Computed values

When the sodium magnesium iridium hydride NaMgIrH4 (P21/m, #11) is calculated with r2SCAN, the nearest neighbours (Ir–H) is 1.64 Å, the nearest neighbours (Mg–H) is 2.06 Å and the nearest neighbours (Na–H) is 2.27 Å.
When Zn16Al13 (I-43m) is calculated with r2SCAN, the states at the Fermi level per eV per atom of its element (Zn 3d) is 0.009 and the states at the Fermi level per eV per atom of its element (Al 3p) is 0.25.
When hollandite KIr4O8 (C2/m) is calculated with r2SCAN, the mean Bader basin volume (K) is 20.2 Å³, the mean Bader basin volume (Ir) is 13.1 Å³ and the mean Bader basin volume (O) is 11.2 Å³.
When the aluminum chromium telluride AlCrTe4 (P2/m, #10) is calculated with r²SCAN+rVV10, the quadrupole coupling size (Cr) is 3.26 MHz and the highest NQR line (Cr) is 1.80 MHz.